Simulation summary

At the DFT-LDA level, orthorhombic ordered InAs0.25P0.75 (Amm2) shows a volume per atom of 25.3 Å³/atom.